First-principles data

formula & symmetry & system & method & remark & result \\
\hline
first intermediate in the aqueous cleavage of the Ge-O bond of Ge(OH)3-OSiH3 (a cluster model of SiGe's oxide) by HF & - & 1 further explicit water, etchant at 1 mol/L, associative path; at this point: adduct & ωB97M-V/SMD//B3LYP-D4 & a structure keeps a stray imaginary mode & Ge-O Wiberg bond order (bond to the leaving group) 0.70; intrinsic atomic orbital charge on the central Ge 1.78 e; intrinsic atomic orbital charge on the leaving O -0.99 e; Ge-F Wiberg bond order (new bond) 0.51 \\
first transition state in the aqueous cleavage of the Si-Sb bond of SiH2(OH)-SbH2 (a cluster model of antimony-doped silicon) by water (helped by NH3) & - & 3 further explicit waters, etchant at 1 mol/L, associative path; at this point: Si-O forms and H transfer & B3LYP-D4/C-PCM & - & Si-Sb distance (bond to the leaving group) 2.613 Å; magnitude of the imaginary frequency 834 cm-1; Si-O distance (forming bond) 2.055 Å; angle between the forming bond and the bond to the leaving group 86 degrees \\
beryllium and tin co-doped zinc blende GaN, 8.33 at.% Be and 8.33 at.% Sn on the cation sublattice & - & σ = 0, single SQS configuration, Ga$_{40}$Be$_{4}$Sn$_{4}$N$_{48}$ & HSE06 on r2SCAN+rVV10 geometries & not checked against measurements & highest filled level relative to the wurtzite phase's (aligned at the anions) -0.10 eV; lowest empty level relative to the wurtzite phase's (aligned at the anions) -0.05 eV \\
bare α-Al2O3(0001) & - & reaction Ti(OiPr)4 → Ti(OiPr)3* + OiPr* (dissociative adsorption), 1.37 nm² cell & r2SCAN+rVV10 & - & zero-point correction to the adsorption energy before reaction 0.03 eV; zero-point correction to the reaction energy (from the separated reactants to the product) 0.02 eV \\
gadolinium and silicon co-doped monoclinic Hf$_{0.5}$Zr$_{0.5}$O$_{2}$ (P21/c) on 6.25% and 3.12% of cation sites respectively, with 1.56% of O sites vacant for charge compensation & - & σ = 0, single SQS configuration, Zr$_{15}$Hf$_{14}$Gd$_{2}$SiO$_{63}$ & r2SCAN+rVV10 & not checked against measurements & mean optical permittivity 4.60 \\
zincblende ZnS & F-43m & P substitutional on S (P$_{\mathrm{S}}$), q = +3 & r²SCAN & such values missed their lab check, which had only other elements & initial-state Zn 2p binding-energy shift from the perfect crystal (one atom 4.1 Å from the defect's centre, the lower in value of 2 sorts there) 1.01 eV; initial-state Zn 2p binding-energy shift from the perfect crystal (one atom 4.1 Å from the defect's centre, the higher in value of 2 sorts there) 1.12 eV; initial-state S 2p binding-energy shift from the perfect crystal (one atom 4.4 Å from the defect's centre) 1.04 eV; initial-state S 2p binding-energy shift from the perfect crystal (one atom 4.5 Å from the defect's centre) 1.05 eV; initial-state Zn 2p binding-energy shift from the perfect crystal (one atom 5.7 Å from the defect's centre) 1.38 eV \\
luzonite Ga3AlAs4 & P-43m & interstitial Co, an ordered alloy & G0W0 from r2SCAN + r2SCAN relaxation energies & a lower state may be missing; less sure for a partly filled d or f shell; a charge may not be stable; not converged with the cell's size; not checked against measurements & transition level above valence band (0/-1) 1.75 eV \\
m-HfO$_{2}$ & - & Si–Nb complex (Si$_{\mathrm{Hf}}$–Nb$_{\mathrm{Hf}}$), total magnetic moment 1 μB for q = 0 and 2 μB for q = -1, metastable configuration at q = 0 & r²SCAN & this method missed its lab check & transition level above valence band (0/-1) 3.59 eV; transition level below conduction band (0/-1) 0.99 eV \\
ordered Hf$_{0.5}$Zr$_{0.5}$O$_{2}$ & Pc & H–Ga complex (H$_{\mathrm{i}}$–Ga$_{\mathrm{Hf}}$), polar orthorhombic phase, Hf and Zr in alternate (001) planes, charge +1, spin 1/2, about C1 symmetry, nucleus: Hf with 7 O at 2.02 to 2.23 Å, 2.02 Å from the atom with the most spin & PBEsol on HSE06 geometries & a lower, rearranged state exists & net spin on the atom (in its Voronoi cell) -0.011 electrons \\
amorphous In-Ga-Zn-O (In:Ga:Zn = 3:2:1) & - & In atom (bonded to 6 O at 2.10 to 2.38 Å), defect-free, melt-quenched sample 5 & r²SCAN & such values missed their lab check, which had only other elements; a learned potential made the glass & quadrupole coupling C_Q of ¹¹⁵In 285 MHz; field-gradient asymmetry η 0.13 \\
Ga dangling bond backed by two As atoms and one O atom near the Al$_{2}$O$_{3}$ interface with the cation-terminated (001) face of In$_{0.5}$Ga$_{0.5}$As & - & 0.5 Å into the In0.5Ga0.5As from interface 1, the upper cation-terminated (001) face of In0.5Ga0.5As against Al2O3, total charge 0, reaction: among the atoms of Ga-H + HCl, a step that breaks Cl-H and forms In-Cl, Al-O and H-H & RPBE & one path at one site in one model; a more direct path may be much lower; the H2 is bound to the site; the products have a lower arrangement; no saddle lies above both ends; not checked against measurements & reverse barrier 0.12 eV \\
H elimination from adsorbed Ta(CH$_{3}$)$_{3}$Cl$_{2}$ to adsorbed Ta(CH$_{2}$)(CH$_{3}$)$_{2}$Cl$_{2}$ on Al-terminated Al$_{3}$Ta(110) already carrying 17.2 H/nm² & - & supercell area of 1.4 nm² & harmonic transition-state theory on r2SCAN+rVV10//rev-vdW-DF2 & the same calculation in rev-vdW-DF2 missed its lab check on clean surfaces' barriers; the surface itself rearranges; the layer rearranges into a higher form than its reference, and a lower one may exist; the search may have missed a lower arrangement of the layer; may include a further rebuilding of the surface; a lower path may have been missed; may be too fast, as any rise to the separated fragments isn't counted & log10 of the forward rate constant in s⁻¹ (200 °C) -5.6; log10 of the forward rate constant in s⁻¹ (300 °C) -2.6; log10 of the forward rate constant in s⁻¹ (400 °C) -0.5; log10 of the reaction probability per collision from the gas (300 °C, if the layer doesn't block it) -13.7 \\
Ru at the (114)[1-10] Σ9 STGB of fcc Rh & - & substitutional solute on the Rh site, 3.26 atoms nm⁻² & r2SCAN + Landauer transport & this method missed its lab check on pure metals' clean boundaries; may not be converged & specific resistance added to the clean boundary's 0.033 fΩ m²; specific resistance 0.442 fΩ m²; mean electron reflection probability 51.1 %; Landauer conductance per area 1.156 ×10¹⁵ S/m² \\
reaction TiCpCl3* → TiCl3* + (Cp)* on Si/Ti-terminated Ti5Si3(0001) & - & - & RPBE//rev-vdW-DF2 & the program warned about an electronic state; it probably has a faster way to split; the saddle is mainly another motion than the bond's breaking & activation barrier from the adsorbed reactant 1.49 eV; energy of the transition state relative to the gas-phase reactant 0.45 eV \\
amorphous indium zinc oxide with an atomic In:Zn ratio of 5:1 & - & In atom (with a share of the trapped electrons; neighbours O at 2.13, 2.27, 2.31, 2.34 and 2.49 Å; nearest metal Zn at 2.78 Å; 1.79 Å from the defect) at an O vacancy with one H 2.3 Å away (charge -1; as H on metal; the missing O was bonded to 1 In and 2 Zn; the metals nearest to the vacant site are Zn at 1.5 Å, Zn at 1.6 Å, In at 1.8 Å, In at 3.0 Å and In at 3.7 Å) & r²SCAN & not checked against measurements; a learned potential made the glass; it may ionize in a larger cell; metals trap two of the electrons, and in HSE06 such forms are almost never as stable as charge +1; without the cell's charged background, about 0.2 eV higher per unit of positive charge; with the core hole its sign may differ & initial-state In 1s binding-energy shift (relative to its element's mean in the defect-free film) 0.24 eV; initial-state In 1s binding-energy shift (relative to the same atom without the defect) 0.50 eV \\
amorphous In-Ga-Zn oxide (In:Ga:Zn = 2:1:3) & - & H atom (of a hydroxyl; nearest O at 0.986 and 1.79 Å; its O has Ga at 1.94 Å (which has 4 O), Zn at 2.03 Å (4 O), Zn at 2.28 Å (5 O)) at interstitial H (charge -1; as a hydroxyl; nearest metals Zn at 2.4 Å, Ga at 2.4 Å, Zn at 2.4 Å, Zn at 2.7 Å and Ga at 3.1 Å) & LAK on r2SCAN geometries & such values missed their lab check, which had only other elements; a learned potential made the glass; it may ionize in a larger cell; metals trap two of the electrons, and in HSE06 such forms are almost never as stable as charge +1 & quadrupole coupling C_Q of ²H 0.226 MHz; field-gradient asymmetry η 0.04 \\
isolated Mo adatom on Ti(0001) under 3% biaxial tensile strain & - & - & r2SCAN+rVV10 & this method missed its lab check on metal adatoms; functionals disagree on its spin & adsorption energy from the free atom (negative if bound) -3.946 eV \\
one B atom interacting with a free-standing 1H-WS$_{2}$ monolayer containing one V_S on its top face & - & site it lands in, approaching from the top & rev-vdW-DF2 on r2SCAN+rVV10 geometries & - & net spin moment 1 μB \\
rutile (TiO$_{2}$) & - & F–F complex (F$_{\mathrm{O}}$–F$_{\mathrm{O}}$), charge +1, spin 1/2, about C1 symmetry, nucleus: Ti with 6 O at 2.01 to 2.04 Å, with the most spin & PBEsol on HSE06 geometries & hardly checked against measurements for such a metal; this charge is never the stable one; much of the isotropic part may be the PAW potential's error; the orbital term is left out, and may be large & isotropic ⁴⁷Ti hyperfine coupling a 12.0 MHz \\
amorphous Al2O3 on amorphous InGaZn4O7 & - & Al atom (bonded to 5 O at 1.80 to 1.98 Å; 2.0 Å from the defect's centre; at the interface) at an O vacancy (charge +2; 0.1 Å into the amorphous Al2O3 from the interface) in a stack & PBEsol ΔSCF on HSE06 geometries & atoms' shifts narrowly missed their lab check; one small model of the interface; includes a wider rearrangement of the stack; the frozen core made Al's shifts 12% off in test molecules & core-level Al 2p binding-energy shift (relative to the same atom without the defect) 0.78 eV; initial-state part of the Al 2p shift (relative to the same atom without the defect) 0.85 eV; final-state (screening) part of the Al 2p shift (relative to the same atom without the defect) -0.07 eV \\
an O vacancy near the interface of amorphous La2O3 on amorphous HfO2 & - & 0.5 Å into the amorphous La2O3 from interface 1, at a site bonded to 1 Hf + 3 La, Fermi level at the VBM of amorphous La2O3, against O2 molecules & r²SCAN & one site in one model; not checked against measurements & formation energy (charge +1) 3.64 eV; formation energy (charge 0) 6.70 eV; formation energy (charge -1) 10.21 eV; formation energy (charge -2) 14.06 eV \\
W & Im-3m & K diffusion via vacancies, substituting for W, as a complex with a vacant W site & r²SCAN & - & Bader charge of K (in the lowest state) 0.45 e; magnetic moment of K (in the lowest state) 0 μB; relaxation volume (in the lowest state) 0.7 Å³; shortest K-W distance (in the lowest state) 2.70 Å \\
monoclinic HfO$_{2}$(001)/amorphous SiO$_{2}$ stack & - & O atom (bonded to 4 Hf at 2.11 to 2.19 Å; 3.1 Å from the defect's centre; 2.7 Å into the monoclinic HfO2 from the interface) at an O vacancy (charge -2; 3.5 Å into the monoclinic HfO2 from the interface) in a stack & HSE06 ΔSCF & atoms' shifts narrowly missed their lab check; one small model of the interface & core-level O 1s binding-energy shift (relative to the same atom without the defect) -0.70 eV \\
isolated Pd adatom on Ag(111) & - & unreacted with the surface & PBEsol & the same calculation in r2SCAN+rVV10 missed its lab check & binding energy against the free atom (positive if bound) 2.97 eV \\
the first transition state in the aqueous cleavage of the Si-O bond of Si(OH)3-OSiH3 (a cluster model of SiO2) by OH⁻ & - & 6 further explicit waters, etchant at 1 mol/L, associative path; at this point: Si-O forms and H transfer & B3LYP-D4/C-PCM & - & Si-O distance (bond to the leaving group) 1.667 Å; magnitude of the imaginary frequency 203 cm-1; Si-O distance (forming bond) 2.369 Å; angle between the forming bond and the bond to the leaving group 176 degrees \\
atomic H adsorbed on Si-terminated NiSi2(111) precovered with 6.1 I per nm² & - & 1.15 nm² cell & RPBE//rev-vdW-DF2 & the same calculation in rev-vdW-DF2 missed its lab check on clean surfaces & formation energy (against H2(g)) -0.12 eV; change in adsorption energy from the clean surface (positive if weaker) 0.10 eV \\
amorphous In-Ga-Zn-O (In:Ga:Zn = 2:2:1) & - & O atom (of a hydroxyl; neighbours Zn at 2.02 Å (which has 4 O), In at 2.12 Å (5 O); H at 0.978 Å; 0.98 Å from the defect) at interstitial H (charge +1; as a hydroxyl; nearest metals Zn at 2.4 Å, In at 2.4 Å, Zn at 2.6 Å, Ga at 2.7 Å and Zn at 2.9 Å), 1 eV broadening, energies calibrated against the measured ZnO peak & r2SCAN with a full core hole & such values missed their lab check; a learned potential made the glass & onset of the O K-edge absorption (where the cross-section reaches 0.25 Mb) 533.04 eV; centroid of the O K-edge absorption (over 528 to 548 eV) 539.13 eV; peak energy of the O K-edge absorption (1st of 2 peaks) 537.2 eV; peak energy of the O K-edge absorption (2nd of 2 peaks) 545.0 eV \\
gas-phase Mg(OH)(Me-amd) → Mg(OH) + Me-amd & - & Me-amd: N,N'-dimethylacetamidinato & ωB97M-V//ωB97X-D3(BJ) & not checked against measurements & bond dissociation energy at 0 K 4.37 eV \\
wurtzite ZnO & P63mc & Al on Zn's site next to Sn on Zn's site, charge +1, Cs symmetry & RPBE at r2SCAN's lattice & the structure may be metastable in r2SCAN & mean distance from Al to 4 O neighbours (for the defect's Al) 1.782 Å \\
GaF$_{3}$ in its bulk form & R-3c & etch reaction GaF3(s) + CO(g) → GaF3(CO)(g) & HSE06-D3(BJ)//r2SCAN+rVV10 & only r2SCAN+rVV10 has a lab check's verdict & overall reaction energy per atom removed 1.98 eV \\
Ni$_{2}$Si & Pnma & P bound to the Si vacancy, P in 9-fold Ni coordination & RPBE on rescaled r2SCAN geometries & not checked against measurements; the lowest interstitial has a host atom off its site, which may take a high barrier to reach; in the undisturbed crystal it would dissolve less, bind to vacancies more strongly and perhaps move faster & binding energy of interstitial P to the vacancy (positive if they attract, without zero-point energy) 4.48 eV; binding energy of interstitial P to the vacancy (positive if they attract, with zero-point energy from r2SCAN) 4.50 eV \\
amorphous indium zinc oxide with an atomic In:Zn ratio of 1:2 & - & O atom (neighbours Zn at 1.96 Å (which has 4 O), Zn at 2.09 Å (4 O), Zn at 2.10 Å (4 O), In at 2.21 Å (5 O); 3.03 Å from the defect) at an O vacancy (charge +2; the missing O was bonded to 4 Zn; nearest metals Zn at 2.0 Å, Zn at 2.4 Å, Zn at 2.8 Å, Zn at 2.8 Å and Zn at 3.1 Å), 1 eV broadening, energies calibrated against the measured ZnO peak & r2SCAN with half a core hole & such values missed their lab check; a learned potential made the glass; includes a lasting rearrangement of the glass & onset of the O K-edge absorption (where the cross-section reaches 0.25 Mb) 531.33 eV; centroid of the O K-edge absorption (over 528 to 548 eV) 538.35 eV; peak energy of the O K-edge absorption (1st of 4 peaks) 534.5 eV; peak energy of the O K-edge absorption (2nd of 4 peaks) 536.9 eV; peak energy of the O K-edge absorption (3rd of 4 peaks) 542.4 eV; peak energy of the O K-edge absorption (4th of 4 peaks) 544.7 eV \\